polar Pca2₁ ZrO2 with cation-site fractions of 6.25% Ca and 6.25% Mo, fully relaxed, single Zr28Ca2Mo2O64 SQS | r2SCAN+rVV10 (remark: not checked against measurements; uncertain, as one strain is very soft) | bulk modulus (Voigt–Reuss–Hill average): 181 GPa | polycrystalline shear modulus in the Hill approximation: 97 GPa